Simulation summary

## adsorbed layer of Cl atoms on Al/Rh-terminated RhAl(110), 1.01 nm² surface supercell
rev-vdW-DF2 results
remark: the surface itself rearranges
work function (9.9 per nm²): 5.42 eV
mean Bader charge per adsorbate (9.9 per nm²): -0.68 e

## overlayer of SiF on Si-terminated C54-phase TiSi2(111), 1.36 nm² surface supercell
rev-vdW-DF2 results
remark: the surface itself rearranges; at best metastable in rev-vdW-DF2
work function (13.2 per nm²): 6.30 eV
mean Bader charge per adsorbate (13.2 per nm²): -0.12 e

## an adlayer of SiH on Co/Si-terminated CoSi(100), 1.17 nm² cell
rev-vdW-DF2 results
remark: at best metastable in rev-vdW-DF2
work function (11.1 per nm²): 4.53 eV
mean Bader charge per adsorbate (11.1 per nm²): 0.15 e

## cubic Al (aluminium) in No. 225, self-supporting film (orientation (110), thickness 1.13 nm), number of atomic layers N = 8
RPBE on rescaled r2SCAN geometries results
remark: this method missed its lab check on elements' work functions
work function: 4.08 eV

## Al adatom (single atom) on defect-free freestanding graphene, adatom at its adsorption site, supercell with 72 sheet atoms
r2SCAN+rVV10 results
work function (on the atom's side): 3.46 eV

## pseudomorphic W on Mg(0001), 1 monolayer
r2SCAN+rVV10 results
work function: 5.13 eV
shortest distance from the first layer to substrate Mg: 2.87 Å
magnitude of the top layer's Hirshfeld spin moment per atom: 0.64 μB
top layer's d-band centre relative to the Fermi level: 0.17 eV

## BH overlayer on Ru(10-11), 0.93 nm² surface supercell
rev-vdW-DF2 results
work function (9.7 per nm²): 5.46 eV
mean Bader charge per adsorbate (9.7 per nm²): -0.04 e
work function (11.9 per nm²): 5.29 eV
mean Bader charge per adsorbate (11.9 per nm²): -0.03 e
work function (15.1 per nm²): 5.52 eV
mean Bader charge per adsorbate (15.1 per nm²): 0.00 e

## tetragonal TaAs (tantalum monoarsenide) in No. 109, self-supporting film (orientation (001), thickness 1.76 nm), Ta-terminated upper face, dissimilar lower face, 12 atomic layers
DFT-r2SCAN results
remark: this method missed its lab check on elements' work functions; magnetic here, unlike the bulk, perhaps spuriously
work function (mean of the top and bottom faces): 4.67 eV

## Cu adatom (single atom) on defect-free freestanding graphene, adatom at its adsorption site, supercell with 72 sheet atoms
r2SCAN+rVV10 results
work function (on the atom's side): 4.27 eV

## NiSi in Pnma, free-standing 1.17 nm thick (010) film, 7 atomic layers, with 3.5 H atoms/nm² adsorbed in an ordered layer on the top face
RPBE on rescaled r2SCAN geometries results
remark: this method missed its lab check on elements' work functions
work function (mean of the top and bottom faces): 4.61 eV

## tetragonal TiAl (titanium monoaluminide) in No. 123, self-supporting film (orientation (001), thickness 0.61 nm), orientation relative to the four-atom cell axes, 3 atomic planes with aluminum as the outermost plane on each side
RPBE on rescaled r2SCAN geometries results
remark: this method missed its lab check on elements' work functions
work function: 3.90 eV

## cubic CoSi2 (cobalt disilicide) in No. 225, unsupported nanowire of diameter 0.42 nm with its axis along [100], made, 6-atom Co2Si4 repeat unit
PBEsol on rescaled r2SCAN geometries results
remark: this method missed its lab check on elements' work functions
work function: 4.38 eV

## single Ga adatom on a free-standing pristine 1H-NbS2 monolayer, adatom at its adsorption site, supercell with 48 sheet atoms
rev-vdW-DF2 results
work function (on the atom's side): 5.75 eV

## pseudomorphic Ti on Ag(110), 3 monolayers
r2SCAN+rVV10 results
work function: 3.40 eV
shortest distance from the first layer to substrate Ag: 2.88 Å
magnitude of the top layer's Hirshfeld spin moment per atom: 0.18 μB
top layer's d-band centre relative to the Fermi level: 1.10 eV

## tetragonal CuAl2 (copper dialuminide) in No. 140, unsupported nanowire of diameter 0.65 nm with its axis along [001], made, 11-atom Al7Cu4 repeat unit
RPBE on rescaled r2SCAN geometries results
remark: this method missed its lab check on elements' work functions; partly reconstructed from the ideal cut
work function: 3.95 eV

## ethylbenzene adlayer on Mo(111), 1.55 nm² cell, PhEt: ethylbenzene
rev-vdW-DF2 results
work function (0.6 per nm²): 3.71 eV
mean Bader charge per adsorbate (0.6 per nm²): -1.11 e
work function (1.9 per nm²): 3.27 eV
mean Bader charge per adsorbate (1.9 per nm²): -1.24 e
work function (2.6 per nm²): 3.24 eV
mean Bader charge per adsorbate (2.6 per nm²): -1.00 e

## cubic Nb (columbium) in No. 229, unsupported nanowire of diameter 0.99 nm with its axis along [111], made, 12 atoms in one repeat length
PBEsol on rescaled r2SCAN geometries results
remark: this method missed its lab check on elements' work functions; the relaxation wasn't fully converged
work function: 4.17 eV

## C overlayer of adatoms on Si-terminated TaSi2(10-12), 1.53 nm² surface supercell
rev-vdW-DF2 results
remark: the surface itself rearranges
work function (0.7 per nm²): 4.94 eV
mean Bader charge per adsorbate (0.7 per nm²): -1.65 e
work function (2.0 per nm²): 4.91 eV
mean Bader charge per adsorbate (2.0 per nm²): -1.90 e
work function (3.9 per nm²): 4.97 eV
mean Bader charge per adsorbate (3.9 per nm²): -2.02 e

## cubic NiSi2 (nickel disilicide) in No. 225, unsupported nanowire of diameter 0.43 nm with its axis along [100], made, 6-atom Ni2Si4 repeat unit
RPBE on rescaled r2SCAN geometries results
remark: this method missed its lab check on elements' work functions; partly reconstructed from the ideal cut; counted from a Fermi level inside its gap
work function: 4.24 eV

## N(CH3)2 on Ni-terminated delta-Ni2Si(100), cell setting b < a < c, 1.05 nm² surface supercell
rev-vdW-DF2 results
work function (1.0 per nm²): 4.42 eV
mean Bader charge per adsorbate (1.0 per nm²): -0.62 e
work function (1.9 per nm²): 3.98 eV
mean Bader charge per adsorbate (1.9 per nm²): -0.64 e
work function (2.9 per nm²): 3.64 eV
mean Bader charge per adsorbate (2.9 per nm²): -0.64 e

## cubic Au (gold) in No. 225, unsupported nanowire of diameter 0.87 nm with its axis along [100], made, 14 atoms in one repeat length
RPBE on rescaled r2SCAN geometries results
remark: this method missed its lab check on elements' work functions; partly reconstructed from the ideal cut
work function: 5.10 eV

## CH3C overlayer on W(110), 1.14 nm² surface supercell
rev-vdW-DF2 results
remark: the surface itself rearranges; a forced packing, past saturation
work function (14.1 per nm²): 3.58 eV
mean Bader charge per adsorbate (14.1 per nm²): -0.82 e

## pseudomorphic Ta overlayer on clean TiC(100), coverage of 1 monolayer
r2SCAN+rVV10 results
work function: 4.32 eV
shortest distance from the first layer to substrate C: 2.05 Å
Bader charge per atom of the first layer: 0.29 e
magnitude of the top layer's Hirshfeld spin moment per atom: 0.71 μB
top layer's d-band centre relative to the Fermi level: 1.08 eV

## coherently strained Ti on Rh(111), 3 atomic layers
r2SCAN+rVV10 results
remark: the slab's magnetism may be an artefact
work function: 4.57 eV
shortest distance from the first layer to substrate Rh: 2.65 Å
magnitude of the top layer's Hirshfeld spin moment per atom: 0.84 μB
top layer's d-band centre relative to the Fermi level: 1.36 eV